Computed values

crystal, case, method, remark, result
[Hf(C6H5O7)(OH)(H2O)3](aq), "distorted capped trigonal prismatic, singlet, ligand bound by 1 alcohol O and 2 carboxyl O, protonated at carboxyl O; ligand, in any protonation state: citrate", B3LYP-D4/C-PCM with no outer waters, -, O-H bond length of the most positive H 0.972 Å; zero-point energy 537.5 kJ/mol; coordination number of Hf 7
Ru(0001) surface with a 1/4 ML p(2×2) oxygen adlayer in hcp hollow sites, "Hf atom (bonded to 4 Br, and to O and 2 Ru of the surface) of intact adsorbed HfBr4, adsorbate coverage of 0.99 per nm²", r2SCAN on r2SCAN+rVV10 geometries, "partly dissociated, with a bond stretched by over 18%; a bond of the surface opens", "Bader charge of Hf (ground state) 2.14 e; Bader charge of Hf (with the core hole, counting its charge) 1.89 e; adsorbate's gain of Bader electrons with the core hole (which overstates the charge transfer) 1.06"